Computed values

Crystal & Space group & System & Method & Remark & Isotropic hyperfine interaction with the ²⁹Si nucleus [MHz] & Silicon-29 dipolar hyperfine coupling constant (A∥ − A$_{iso}$)/2 [MHz] \\
\hline
diamond cubic Si & Fd$\bar{3}$m & nearest-neighbor Co$_{i}$–Al$_{Si}$ pair, charge 0, spin 1, about C3v symmetry, nucleus: Si with 4 Si at 2.35 to 2.36 Å, 4.53 Å from the atom with the most spin, mean of 3 alike & r2SCAN on HSE06 geometries & the isotropic part lacks core polarization & -4.07 & -0.54 \\
4H-SiC & P63mc & B on Si's site next to O on C's site, 4H polytype, charge 0, spin 1/2, on the hexagonal site of C and the quasi-cubic site of Si, about Cs symmetry, nucleus: Si with 4 C at 1.88 to 1.90 Å, 2.64 Å from the atom with the most spin, mean of 2 alike & PBEsol on HSE06 geometries & the isotropic part lacks core polarization & -38.3 & -1.24 \\